Simulation summary

1. Ca2ScPd3 (No. 123): PET-OMAD-S (machine-learned potential) Voigt–Reuss–Hill shear modulus 26.37 GPa, E_Hill 70.21 GPa, elastic stiffness coefficient c11 94.28 GPa, elastic stiffness coefficient c12 61.92 GPa, elastic stiffness coefficient c13 51.61 GPa, elastic stiffness coefficient c33 105.7 GPa
2. Sr4PbS5 (No. 139), point defect Sb_S (next to 6 Sr), 1 in 25: AM05 net μ_spin per cell 1 Bohr magnetons, maximum atom-resolved spin moment 0.270 Bohr magnetons
3. ordered In0.5Ga0.5P0.75As0.25 (No. 6), point defect As_P^{×} (site 2 of 6), 32-atom cell: HSE06 mean radial shift ⟨Δr⟩ of the defect's first neighbours (negative if inward) 0.053 angstrom, maximum displacement of a host atom from its unrelaxed position 0.069 angstrom
4. TlInF3(110) surface (No. 12), 4.2 Å film: HSE06 calculated band gap 4.28 eV
5. tetragonal perovskite CsSrCl3(100) surface, 11.6 Å film: r2SCAN+D3(BJ) conduction band minimum below the vacuum level 1.70 eV
6. LaGaTeSe (No. 6): PET-MAD-S 1.6+D3(BJ) (machine-learned potential) E_form -1.41 eV per atom
7. CaRh2Ge2(100) surface (No. 139), 6.2 Å film: r2SCAN+rVV10 γ_surf 1.76 J m-2
8. Ga2MnWO8 (No. 65): PBEsol maximum atom-resolved spin moment 2.460 Bohr magnetons
9. NiAl6 (No. 148): r2SCAN density of states within about 0.4 eV of the Fermi energy 0.374 states/eV per atom
10. Zr6MoAg(100) surface (No. 12), 9.3 Å film: r2SCAN density of states within about 0.2 eV of the Fermi energy 0.964 states/eV per atom
11. CuCd2GaTe4 (I-42m): PET-OMat-S (machine-learned potential) E_form -0.35 eV per atom
12. CaMn2NP (Cmcm): PET-OMat-S (machine-learned potential) E_form -0.85 eV per atom
13. NaBaScSi2O7 (No. 11), point defect H_O (site 1 of 5), 1 in 14: SevenNet-0 (machine-learned potential) substitutional energy 5.81 eV
14. VPtSe4, isolated sheet: LDA+U (remark: doubtful) ionization energy 5.42 eV
15. Ti6Ga2C (Fm-3m), (111) surface, 9.4 Å film: r2SCAN density of states within about 0.2 eV of the Fermi energy 0.729 states/eV per atom, spin polarization near the Fermi level -13.61 %, maximum atom-resolved spin moment 0.867 Bohr magnetons
16. CaO2(010) surface (No. 33), 5.4 Å film: N12-SX ionization energy 3.97 eV
17. Zr4PtGa(101) surface (No. 124), 4.2 Å film: PBEsol density of states within about 0.2 eV of the Fermi energy 1.189 states/eV per atom
18. MoO2Cl2, N substituting for O (site 2 of 2) in a sheet, 12.5% N: HSE06 ionization energy 8.72 eV
19. Zr3N2(11-20) surface (No. 160), 4.8 Å film: r2SCAN density of states within about 0.2 eV of the Fermi energy 0.777 states/eV per atom
20. Sr2Zn3Ga4Ge (No. 115), point defect Ge_Ga^{×} (site 3 of 3), 30-atom cell: r2SCAN mean radial shift ⟨Δr⟩ of the defect's first neighbours (negative if inward) 0.014 angstrom, maximum displacement of a host atom from its unrelaxed position 0.028 angstrom
21. FeRh4Si2(10-11) surface (No. 166), 10.4 Å film: HSE06 calculated band gap 0.00 eV
22. CuCNSe (No. 36): PBEsol calculated band gap 1.80 eV
23. Zr2NbIn(110) surface (No. 123), 7.5 Å film: rMS-RPBEl (remark: doubtful: it includes the strain energy of another functional's geometry) γ_surf 1.62 J m-2
24. Ta3WMo2, (100)-oriented slab, about 9 Å thick (on the ordered crystal's own axes), with Cr for the outermost Mo: HSE06 calculated band gap 0.00 eV